Simulation summary

We ran HSE06//r2SCAN+rVV10 on the reaction O(surface) + 2 HF(g) → 2 F(surface) + H2O(g) on rearranged form of bare monoclinic HfO2(001), after replacing 2.8 O per nm² by 2 F each (1.05 nm² cell) (remark: not checked against measurements) and found that its mean reaction energy (from zero up to this coverage) is -2.56 eV and its mean reaction energy (from 0.9 per nm² up to this coverage) is -2.45 eV. When the reaction Cl(g) → Cl(surface) on initially bare Cu(110), after adsorbing 5.6 Cl per nm² (0.72 nm² cell) is calculated with r2SCAN+rVV10 (remark: this method missed its lab check), the mean reaction energy (from zero up to this coverage) is -3.88 eV. When the reaction O(surface) + 2 HF(g) → 2 F(surface) + H2O(g) on initially clean monoclinic ZrO₂(1̄11) with 10.5 O per nm² each replaced by 2 F (1.33 nm² cell) is calculated with HSE06//r2SCAN+rVV10 (remark: not checked against measurements; a rebuilt layer, which a real surface needn't reach), the mean reaction energy (from zero up to this coverage) is -1.43 eV and the mean reaction energy (from 6.8 per nm² up to this coverage) is -1.07 eV. We ran HSE06//r2SCAN+rVV10 on the reaction HBr(g) → HBr(surface, split or whole) on initially clean Ge(100)-p(2×2) with buckled dimers after adsorption of 4.7 HBr molecules per nm² (1.28 nm² cell) (remark: r2SCAN+rVV10 missed its lab check on metals; a rebuilt layer, which a real surface needn't reach) and found that its mean reaction energy (from zero up to this coverage) is -1.40 eV and its mean reaction energy (from 3.1 per nm² up to this coverage) is -0.28 eV. When the reaction H2O(g) → O(surface) + H2(g) on O/Ru(0001) with 1.3 O atoms nm⁻² adsorbed on the originally clean surface (0.76 nm² cell) is calculated with rev-vdW-DF2//r2SCAN+rVV10 (remark: r2SCAN+rVV10 missed its lab check), the mean reaction energy (from zero up to this coverage) is -0.69 eV. When the reaction HF(g) → F(surface) + 1/2 H2(g) on F/O/Mo(110) (10.7 F nm⁻² adsorbed after ½ ML O in threefold hollows with 2×1 order) (1.12 nm² cell) is calculated with rev-vdW-DF2//r2SCAN+rVV10 (remark: r2SCAN+rVV10 missed its lab check; a rebuilt layer, which a real surface needn't reach), the mean reaction energy (from zero up to this coverage) is -0.71 eV. When the reaction N(surface) + 3/2 Cl2(g) → 3 Cl(surface) + 1/2 N2(g) on TiN(100), starting from the clean surface, with 1.4 N per nm² each exchanged for 3 Cl (0.71 nm² cell) is calculated with RPBE//r2SCAN+rVV10 (remark: not checked against measurements), the mean reaction energy (from zero up to this coverage) is -4.54 eV. We ran RPBE//r2SCAN+rVV10 on the reaction H2O(g) → O(surface) + H2(g) on O/Al(111) with 1.2 O atoms nm⁻² adsorbed on the originally clean surface (0.83 nm² cell) (remark: r2SCAN+rVV10 missed its lab check) and found that its mean reaction energy (from zero up to this coverage) is -1.49 eV. We ran r2SCAN+rVV10 on the reaction O(surface) + H2S(g) → S(surface) + H2O(g) on initially bare bixbyite In2O3(111), after replacing 1.7 O per nm² by S (1.78 nm² cell) (remark: not checked against measurements) and found that its mean reaction energy (from zero up to this coverage) is -1.31 eV and its mean reaction energy (from 0.6 per nm² up to this coverage) is -1.28 eV. When the reaction 1/2 H2(g) → H(surface) on AlN(101̄0) surface carrying 13.0 adsorbed hydrogen atoms per nm², with no adsorbates beforehand (0.93 nm² cell) is calculated with r2SCAN+rVV10 (remark: not checked against measurements), the mean reaction energy (from zero up to this coverage) is -0.85 eV and the mean reaction energy (from 8.6 per nm² up to this coverage) is -0.75 eV. When the reaction O(surface) + Cl2(g) → 2 Cl(surface) + 1/2 O2(g) on initially bare NiO(100), after replacing 0.7 O per nm² by 2 Cl each (1.38 nm² cell) is calculated with r2SCAN+rVV10 (remark: not checked against measurements), the mean reaction energy (from zero up to this coverage) is -0.74 eV. When the reaction O(surface) + H2S(g) → S(surface) + H2O(g) on rearranged form of bare β-Ga2O3(010), after replacing 0.7 O per nm² by S (1.37 nm² cell) is calculated with r2SCAN+rVV10 (remark: not checked against measurements), the mean reaction energy (from zero up to this coverage) is -1.32 eV. When the reaction N(surface) + 3/2 F2(g) → 3 F(surface) + 1/2 N2(g) on rearranged form of amorphous Si3N4 with F and NH, after replacing 0.9 N per nm² by 3 F each (1.16 nm² cell) is calculated with rev-vdW-DF2//r2SCAN+rVV10 (remark: not checked against measurements; its edge-sharing tetrahedra may be unusually reactive; one patch of a glass that a learned potential made), the mean reaction energy (from zero up to this coverage) is -11.58 eV. When the reaction S(surface) + 2 H2O(g) → 2 O(surface) + H2S(g) + H2(g) on MoS₂ monolayer after replacement of 11.5 S/nm² with 2 O per S (1.40 nm² cell) is calculated with r2SCAN+rVV10 (remark: not checked against measurements; a rebuilt layer, which a real surface needn't reach), the mean reaction energy (from zero up to this coverage) is 2.20 eV and the mean reaction energy (from 8.6 per nm² up to this coverage) is 1.55 eV. We ran RPBE//r2SCAN+rVV10 on the reaction O(g) → O(surface) on initially bare NiAl(110), after adsorbing 26.0 O per nm² (0.92 nm² cell) (remark: r2SCAN+rVV10 missed its lab check; a rebuilt layer, which a real surface needn't reach) and found that its mean reaction energy (from zero up to this coverage) is -6.27 eV. When the reaction HF(g) → HF(surface, split or whole) on hydroxylated wurtzite ZnO(0001), with 5.6 bridging OH per nm², after adsorbing 1.8 HF per nm² (1.08 nm² cell) is calculated with rev-vdW-DF2//r2SCAN+rVV10 (remark: not checked against measurements; a rebuilt layer, which a real surface needn't reach; the polar slab has an unscreened field), the mean reaction energy (from zero up to this coverage) is -1.64 eV and the mean reaction energy (from 0.9 per nm² up to this coverage) is -1.65 eV. We ran HSE06//r2SCAN+rVV10 on the reaction HF(g) → F(surface) + 1/2 H2(g) on InP(110) surface carrying 20.4 adsorbed fluorine atoms per nm², with no adsorbates beforehand (1.47 nm² cell) (remark: r2SCAN+rVV10 missed its lab check on metals; a rebuilt layer, which a real surface needn't reach) and found that its mean reaction energy (from zero up to this coverage) is -0.41 eV. When the reaction O(surface) + 2 HCl(g) → 2 Cl(surface) + H2O(g) on initially bare bixbyite Y2O3(111), after replacing 3.1 O per nm² by 2 Cl each (1.94 nm² cell) is calculated with rev-vdW-DF2//r2SCAN+rVV10 (remark: not checked against measurements; a rebuilt layer, which a real surface needn't reach), the mean reaction energy (from zero up to this coverage) is -2.91 eV and the mean reaction energy (from 1.5 per nm² up to this coverage) is -2.39 eV. When the reaction OH(surface) + HBr(g) → Br(surface) + H2O(g) on GaN(0001) (initially 0.75 ML OH + 0.25 ML H₂O filling the Ga top sites) with 1.0 Br atoms per nm² in place of OH (1.05 nm² cell) is calculated with HSE06//r2SCAN+rVV10 (remark: not checked against measurements; the polar slab has an unscreened field; the starting surface has a lower form), the mean reaction energy (from zero up to this coverage) is -0.70 eV. We ran rev-vdW-DF2//r2SCAN+rVV10 on the reaction OH(surface) + 1/2 F2(g) → F(surface) + 1/2 O2(g) + 1/2 H2(g) on rearranged form of hydroxylated hexagonal La2O3(0001), with OH, after replacing 10.0 OH per nm² by F (1.20 nm² cell) (remark: not checked against measurements; a rebuilt layer, which a real surface needn't reach) and found that its mean reaction energy (from zero up to this coverage) is -1.03 eV. We ran r2SCAN+rVV10 on the reaction O(surface) + Br2(g) → 2 Br(surface) + 1/2 O2(g) on initially clean rutile TiO₂(110) with 0.9 O atoms per nm² each replaced by 2 Br atoms (1.15 nm² cell) (remark: not checked against measurements; a rebuilt layer, which a real surface needn't reach; sensitive to the slab's thickness) and found that its mean reaction energy (from zero up to this coverage) is 0.09 eV. We ran rev-vdW-DF2//r2SCAN+rVV10 on the reaction Br(g) → Br(surface) on Br/Ir(111) with 7.9 Br atoms nm⁻² adsorbed on the originally clean surface (0.76 nm² cell) (remark: r2SCAN+rVV10 missed its lab check) and found that its mean reaction energy (from zero up to this coverage) is -2.73 eV. When the reaction HCl(g) → HCl(surface, split or whole) on initially bare α-quartz SiO2(0001), closed by siloxane bridges, after adsorbing 0.7 HCl per nm² (1.44 nm² cell) is calculated with rev-vdW-DF2//r2SCAN+rVV10 (remark: not checked against measurements; a rebuilt layer, which a real surface needn't reach), the mean reaction energy (from zero up to this coverage) is -0.84 eV. When the reaction H(g) → H(surface) on initially bare CoSi2(111), ending in a Si-Co-Si trilayer, after adsorbing 8.2 H per nm² (1.10 nm² cell) is calculated with RPBE//r2SCAN+rVV10 (remark: not checked against measurements), the mean reaction energy (from zero up to this coverage) is -2.57 eV. We ran RPBE//r2SCAN+rVV10 on the reaction HBr(g) → HBr(surface, split or whole) on initially clean Si(100)-p(2×2) with buckled dimers after adsorption of 0.8 HBr molecules per nm² (1.18 nm² cell) (remark: r2SCAN+rVV10 missed its lab check on metals) and found that its mean reaction energy (from zero up to this coverage) is -2.37 eV. We ran HSE06//r2SCAN+rVV10 on the reaction O(surface) + 2 HCl(g) → 2 Cl(surface) + H2O(g) on initially clean rutile SnO₂(110) with 0.8 O atoms per nm² each replaced by 2 Cl atoms (1.29 nm² cell) (remark: not checked against measurements; sensitive to the slab's thickness) and found that its mean reaction energy (from zero up to this coverage) is -2.02 eV. We ran r2SCAN+rVV10 on the reaction O(surface) + 2 HF(g) → 2 F(surface) + H2O(g) on (010)-oriented α-phase MoO₃ (initially adsorbate-free) with 2 F substituted per O removed, at 7.0 O removed per nm² (1.29 nm² cell) (remark: not checked against measurements; a rebuilt layer, which a real surface needn't reach; the slab may be too thin) and found that its mean reaction energy (from zero up to this coverage) is -0.47 eV and its mean reaction energy (from 5.4 per nm² up to this coverage) is -0.46 eV. We ran r2SCAN+rVV10 on the reaction 1/2 Cl2(g) → Cl(surface) on bare TaN(100) in the cubic structure following chlorine adsorption, 15.6 × 10¹⁴ cm⁻² Cl added (0.77 nm² cell) (remark: not checked against measurements; a rebuilt layer, which a real surface needn't reach; r2SCAN+rVV10's magnetism here may be an artefact; the slab may be too thin; the starting surface has a lower form) and found that its mean reaction energy (from zero up to this coverage) is -2.42 eV and its mean reaction energy (from 10.4 per nm² up to this coverage) is -2.01 eV. When the reaction Br(g) → Br(surface) on Br/Ag(100) with 18.1 Br atoms nm⁻² adsorbed on the originally clean surface (1.33 nm² cell) is calculated with r2SCAN+rVV10 (remark: this method missed its lab check; a rebuilt layer, which a real surface needn't reach), the mean reaction energy (from zero up to this coverage) is -2.58 eV. We ran r2SCAN+rVV10 on the reaction O(surface) + 2 HCl(g) → 2 Cl(surface) + H2O(g) on initially bare amorphous InGaZnO4, after replacing 0.9 O per nm² by 2 Cl each (1.16 nm² cell) (remark: not checked against measurements; one patch of a glass that a learned potential made) and found that its mean reaction energy (from zero up to this coverage) is -3.05 eV. When the reaction HF(g) → F(surface) + 1/2 H2(g) on diamond(100)(2×1) + 19.8 F/nm², adsorbed on the bare symmetric-dimer surface (1.01 nm² cell) is calculated with RPBE//r2SCAN+rVV10 (remark: r2SCAN+rVV10 missed its lab check on metals; a rebuilt layer, which a real surface needn't reach; r2SCAN+rVV10's magnetism here may be an artefact; this coverage is unstable against its neighbours, or a lower structure was missed), the mean reaction energy (from zero up to this coverage) is 0.10 eV.